| compound | space group | system | theory | remark | result |
|---|---|---|---|---|---|
| MoW4Nb3 | P4/mmm, no. 123 | - | DFT-r2SCAN | - | DOS near E_F (about ±0.4 eV) 0.519 states/eV per atom |
| pyrite IrSe2 | - | - | HSE12+SOC | - | DOS near E_F (about ±0.4 eV) 0.602 states/eV per atom |
| SnZnCu2S4 | Aem2, no. 39 | - | DFT (LDA) | - | DOS near E_F (about ±0.4 eV) 0.263 states/eV per atom; configurational energy (I-42m ordering taken as zero) 78.14 meV/atom |
| SnAlRu3Y | P-6m2, no. 187 | - | DFT-HSE06 | - | DOS near E_F (about ±0.4 eV) 0.634 states/eV per atom |
| Ir4Ca4Si3Ge | R3, no. 146 | - | v2-sregTM | - | DOS near E_F (about ±0.4 eV) 0.568 states/eV per atom |
| Ti2Mo3HfN6 | P3m1, no. 156 | - | DFT-PBEsol | - | DOS near E_F (about ±0.4 eV) 0.410 states/eV per atom |
| Ir4SiGe | Pmn21 | - | DFT-PBEsol | - | DOS near E_F (about ±0.4 eV) 0.514 states/eV per atom |
| MoCu3RuNi3 | Pmm2 | - | DFT-r2SCAN | - | DOS near E_F (about ±0.4 eV) 1.060 states/eV per atom |
| TiMoW2Te8 | P3m1, no. 156 | - | PBEsol+SOC | - | DOS near E_F (about ±0.4 eV) 0.315 states/eV per atom |
| Al10NiCo3Ti2 | Amm2, no. 38 | -0.8% strain applied along the [010] axis | DFT-HSE06 | - | DOS near E_F (about ±0.4 eV) 0.281 states/eV per atom; ΔE vs. the undeformed cell 0.782 meV/atom; uniaxial stress (tension positive) -2.336 GPa |
| Sr2YO3 | P-3m1 | P3m1 order with 33% unlike pairs | HISS+SOC | - | DOS near E_F (about ±0.4 eV) 0.203 states/eV per atom; energy relative to the P-3m1 ordering with 33% unlike pairs 0.000 meV/atom |
| CrW4NbTiTa | R-3m, no. 166 | R-3m ordered phase, 0% dissimilar pairs | r2SCAN+rVV10 | - | DOS near E_F (about ±0.4 eV) 0.791 states/eV per atom; configurational energy (R3m ordering taken as zero) 0.198 meV/atom |
| Co10TiNb | R-3, no. 148 | - | BEEF-vdW | doubtful | DOS near E_F (about ±0.4 eV) 1.219 states/eV per atom; DOS spin polarization near E_F -48.24 %; largest local spin magnetic moment μ_spin 1.384 Bohr magnetons |
| W5MoSrS8 | P1, no. 1 | - | DFT-r2SCAN | - | DOS near E_F (about ±0.4 eV) 0.391 states/eV per atom |
| Y4BSeS2 | Imma, no. 74 | Imma ordered phase, 46% dissimilar pairs | DFT-HSE06 | - | DOS near E_F (about ±0.4 eV) 0.234 states/eV per atom |
| V9MoW | Cm | - | DFT-PBEsol | - | DOS near E_F (about ±0.4 eV) 1.350 states/eV per atom |